Computed values

- monoclinic ZrO2 in P21/c, C on O's site next to Y on Zr's site, charge 0, spin 1/2, on the O site with 3 Zr at a mean 2.09 Å, about C1 symmetry, nucleus: C with 1 O at 1.44 Å, 2 Zr at 2.15 to 2.25 Å and 1 Y at 2.87 Å, part of the defect and with the most spin: PBEsol on HSE06 geometries isotropic HFCC for ¹³C 54.4 MHz, axial component b of the carbon-13 hyperfine tensor (A∥ = a + 2b) 55.3 MHz, N↑ − N↓ in the atom's Voronoi cell 0.633 electrons
- a single Co adatom on Rh(111) under 1.5% of biaxial tension: DFT-PBEsol (remark: not checked against measurements) E_d (hopping, easiest direction) 0.247 eV